Formula  Space group  Functional  Electrons per atom (filled shells, La 5d)  Band centre from the Fermi level (filled shells, La 5d) [eV]  Electrons per atom (filled shells, La 4f)  Band centre from the Fermi level (filled shells, La 4f) [eV]  Electrons per atom (filled shells, Rh 4d)  Band centre from the Fermi level (filled shells, Rh 4d) [eV]
LaRh3Sb2  C2/m  r2SCAN  2.2  -2.69  0.2  -1.82  8.4  -2.45